DFT results

orthorhombic HfGeO4 (Cmmm, no. 65), N replacing O (N_O) (next to 1 Ge and 2 Hf), N doping level: 3.12% by PBE -> lattice constant a 6.570 Å, lattice constant b 6.700 Å, lattice constant c 3.082 Å, mean distance from the doped site to its 3 nearest neighbours 2.048 Å, change in volume per atom 0.370 %
monoclinic Sn2TiSSe5 (Cm, no. 8), 2D sheet, 1L by PBE -> density of states within about 0.2 eV of the Fermi level 0.233 states/eV per atom
monoclinic AlSc3N4 (010) surface (C2/m, no. 12), d_slab = 6.2 Å by HSE03 -> ionization energy 3.92 eV
orthorhombic In2Ba2O5, neutral missing O atom (v_O) (site 1 of 3), relative to the pure elements, supercell of 36 atoms by SevenNet-l3i5 (machine-learned potential) -> defect formation energy 3.41 eV